Computed values

Calculations on Pb₆S₅Te(110) surface (space group P2/m) (7.3 Å film) with DFT (LDA) yield an ionization potential (IP) of 5.3 eV.

With DFT (LDA), we obtain for AlInTe₃(010) surface (space group P2₁/c) (12.2 Å film) an ionization potential (IP) of 5.7 eV.

Calculations on β-barium fluorozirconate(110) surface (12.6 Å film) with DFT-PBEsol yield an ionization potential (IP) of 8.4 eV.

With DFT-HSE06, we obtain for a neutral niobium monovacancy (V_Nb) in a sheet of InNbO₃ (30-atom cell) (remark: doubtful) an ionization potential (IP) of 6.2 eV.

Calculations on Al₃As₂Ga₂Sb₃(11-20) surface (space group R3m) (6.3 Å film) with DFT-HSE06 yield an ionization potential (IP) of 5.3 eV.

Calculations on the (100) surface of K2CdGeO4 (space group I-4) (5.9 Å film) with DFT (LDA) yield an ionization potential (IP) of 4.5 eV.

Calculations on a phosphorus dopant on a selenium site (P_Se) in a sheet of Mo₂S₂SeTe (1 in 6) with DFT-HSE06 (remark: doubtful) yield an ionization potential (IP) of 5.4 eV.

Calculations on AlIn₄P₄Sb(11-20) surface (space group Cm) (6.3 Å film) with DFT-PBEsol yield an ionization potential (IP) of 5.1 eV.